Computed values

Q: What does HSE06 + one-dimensional multiphonon theory give for B on C's site next to Mg on Si's site in 4H-SiC (space group P63mc) (on the quasi-cubic site of C and the quasi-cubic site of Si, net spin 1 μB at charge -2 and 0 μB at charge -3) (remark: the pair isn't bound at some charges; such values missed their lab check badly, and real capture can be far faster)?
A: The direct multiphonon capture cross-section at 300 K (electron capture at charge -2) is 3.2e-20 cm², the direct multiphonon capture cross-section at 150 K (electron capture at charge -2) is 2.8e-21 cm², the direct multiphonon capture cross-section at 450 K (electron capture at charge -2) is 1e-19 cm², the direct multiphonon capture coefficient at 300 K (electron capture at charge -2) is 6.3e-13 cm³/s and the activation energy of the capture cross-section near 300 K (electron capture at charge -2) is 0.08 eV.

Task: estimate the HSE06 + one-dimensional multiphonon theory result for zirconium-site arsenic in monoclinic ZrO₂ (net spin 1 μB at charge -2 and 0 μB at charge -3) (remark: one charge is never the lowest (negative U); the same atoms are lower as another defect; such values missed their lab check badly, and real capture can be far faster).
Answer: direct multiphonon capture cross-section at 300 K (electron capture at charge -2) 2.9e-19 cm², direct multiphonon capture cross-section at 150 K (electron capture at charge -2) 3.8e-21 cm², direct multiphonon capture cross-section at 450 K (electron capture at charge -2) 2.3e-18 cm², direct multiphonon capture coefficient at 300 K (electron capture at charge -2) 2e-12 cm³/s and activation energy of the capture cross-section near 300 K (electron capture at charge -2) 0.14 eV

Q: What does HSE06 + one-dimensional multiphonon theory give for interstitial boron in low quartz (SiO₂) (net spin 1 μB at charge +2 and 0 μB at charge +1, in a metastable form at charge +1) (remark: one charge is never the lowest (negative U); one vibration describes it poorly; the repulsion is overstated; such values missed their lab check badly, and real capture can be far faster)?
A: The direct multiphonon capture cross-section at 300 K (hole capture at charge +1) is 1e-24 cm², the direct multiphonon capture cross-section at 450 K (hole capture at charge +1) is 2.3e-23 cm² and the direct multiphonon capture coefficient at 300 K (hole capture at charge +1) is 5.8e-18 cm³/s.

Q: What does r²SCAN + one-dimensional multiphonon theory with HSE06 coupling give for interstitial O in hexagonal La2O3 (space group P-3m1) (net spin 1 μB at charge -1 and 0 μB at charge -2) (remark: one charge is never the lowest (negative U); the host also self-traps holes; from an extrapolated curve; near or past the s-wave limit, so it only shows fast capture; depends on where the coupling is taken; such values missed their lab check badly, and real capture can be far faster)?
A: The direct multiphonon capture cross-section at 300 K (hole capture at charge -2) is 4e-14 cm².

Task: estimate the HISS + one-dimensional multiphonon theory with HSE06 coupling result for F on O's site next to a vacancy of In in bixbyite In2O3 (space group Ia-3) (on the In site with 6 O neighbours at a mean 2.19 Å, net spin 2 μB at charge +2 and 1 μB at charge +1) (remark: the same atoms are lower as another defect; other routes probably dominate; such values missed their lab check badly, and real capture can be far faster).
Answer: direct multiphonon capture cross-section at 300 K (electron capture at charge +2) 3.7e-17 cm²

Task: estimate the HISS + one-dimensional multiphonon theory with HSE06 coupling result for a complex of a vacancy on the hafnium sublattice and interstitial hydrogen in monoclinic HfO₂ (net spin 0 μB at charge +1 and 1 μB at charge 0, in a metastable form at charge 0) (remark: a lower electronic state was found; the carrier changes its orbital on the way; one vibration describes it poorly; the host also self-traps holes; such values missed their lab check badly, and real capture can be far faster).
Answer: direct multiphonon capture cross-section at 300 K (hole capture at charge 0) 2.6e-15 cm²

Q: What does DD-r²SCAN + one-dimensional multiphonon theory with HSE06 coupling give for a complex of a substitutional arsenic impurity and a substitutional carbon impurity in α-Ge (net spin 1 μB at charge 0 and 0 μB at charge -1) (remark: the pair isn't bound at some charges; from an extrapolated curve; such values missed their lab check badly, and real capture can be far faster)?
A: The direct multiphonon capture cross-section at 300 K (electron capture at charge 0) is 1.6e-14 cm².

Task: estimate the HSE06 + one-dimensional multiphonon theory result for a complex of arsenic-site oxygen and interstitial hydrogen in zinc-blende GaAs (space group F-43m) (net spin 1 μB at charge +1 and 0 μB at charge 0, in a metastable form at charge 0) (remark: one charge is never the lowest (negative U); it has rearranged away from the named sites; one vibration describes it poorly; from an extrapolated curve; such values missed their lab check badly, and real capture can be far faster).
Answer: direct multiphonon capture cross-section at 300 K (hole capture at charge 0) 3.7e-16 cm², direct multiphonon capture cross-section at 150 K (hole capture at charge 0) 2e-17 cm², direct multiphonon capture cross-section at 450 K (hole capture at charge 0) 8.4e-16 cm², direct multiphonon capture coefficient at 300 K (hole capture at charge 0) 5.6e-09 cm³/s and activation energy of the capture cross-section near 300 K (hole capture at charge 0) 0.07 eV